1. Rb4CuSi2O7 [P-1], neutral O-site vacancy (V(O)) (site 3 of 4), 28-atom supercell, referenced to the pure elements: MACE-MPA-0+D3(BJ) (machine-learned potential) formation energy 5.47 eV
2. Mg2Pt5Au [Pbam], neutral Mg vacancy, 32-atom cell, from the pure elements: HSE06 (remark: doubtful: it includes the strain energy of another functional's geometry) formation energy 3.68 eV
3. Cs2MnBr6(110) surface [Fm-3m], 11.2 Å slab: HSE06 ionization energy 7.03 eV
4. GaAl4N5 [Immm]: TASK average electron effective mass 0.65 m0
5. HfZrMoRh [P4mm], Pd atom occupying a Rh lattice site (Pd(Rh)), on 1 of 8 sublattice sites: PBEsol energy of substitution 0.18 eV
6. TiTaCo2Al4 [Pmm2], neutral Co on the Ta site (Co(Ta)), calculated in a cell of 32 atoms: HSEsol+SOC electronic density of states near the Fermi level (within about 0.4 eV) 0.326 states/eV per atom
7. Hf3SnSe8 [P2/m], neutral interstitial H (H(i)), 24-atom supercell, referenced to the pure elements: LDA (remark: doubtful: it includes the strain energy of another functional's geometry) formation energy -0.09 eV
8. Ta8Rh, slab model of the (110) surface, around 14 angstroms thick, outermost tantalum swapped out for molybdenum: HSE06 work function Φ 4.66 eV
9. Zn3CuSn3SiP8 [C2]: PBEsol formation enthalpy -0.16 eV per atom
10. Mg2Cd5Se2Te5 [Cm], neutral Se vacancy (next to 1 Cd and 3 Mg), 42-atom cell, from the pure elements: AM05 (remark: doubtful: it includes the strain energy of another functional's geometry) formation energy 3.82 eV
11. SrSi2 [R-3m], Ba substituting for Sr, 1 in 8: HSE06 electronic density of states near the Fermi level (within about 0.4 eV) 0.116 states/eV per atom
12. Fe3As(10-10) surface [P63/mmc], 4.3 Å slab: optB86b-vdW work function Φ 4.73 eV
13. W4Mo3(110) surface [C2/m], 4.3 Å slab: HSEsol computed E_gap 0.00 eV
14. Na2GeS3 [P21/c], Ga substituting for Ge, 25% Ga: r²SCANh computed largest energy gap near the Fermi level 3.030 eV, computed E_LUMO − E_HOMO 0.417 eV, total spin magnetic moment of the cell 1 Bohr magnetons, max. atomic spin moment ms 0.389 Bohr magnetons
15. Ta15GeCo8 [Imm2]: SCAN+rVV10 (remark: doubtful: the average over energy may be far from the value at the Fermi level itself, and can even change the other way) electronic density of states near the Fermi level (within about 0.4 eV) 0.870 states/eV per atom
16. MnCo2Al3(110) surface [P4/mmm], 8.0 Å slab: LDA (remark: doubtful: it includes the strain energy of another functional's geometry) specific surface energy 2.61 J m⁻²